At the r²SCAN level, oxygen interstitial (O_i) in a-In-Ga-Zn-O with In:Ga:Zn = 2:1:3 (at a site where it rests at charge 0 as a peroxide ion, with O bonded to Zn at 2.01 Å, Ga at 2.13 Å, Zn at 2.39 Å, and O bonded to Zn at 1.98 Å, Zn at 2.09 Å, In at 2.50 Å, Fermi level at the conduction band minimum, against ½O2) (remark: a learned potential made the glass; not checked against measurements, and a related check on crystals missed; one site in one model) shows an E_form, charge state 0 of 0.41 eV.
At the r2SCAN+rVV10 level, interstitial H near the interface of amorphous HfO2 on monolayer WS2 (0.4 Å into the monolayer WS2 from interface 2, bonded to 1 O at charge +1, bonded to 1 Hf at charge -1, Fermi level at the VBM of monolayer WS2, against H2 molecules) (remark: one site in one model; not checked against measurements) shows an E_form(q = +1) of -1.90 eV, an E_form(q = 0) of 2.42 eV and an E_form(q = -1) of 2.69 eV.